optB86b-vdW run on TiFePd2 [I4/mmm] finished: formation enthalpy = -0.41 eV/atom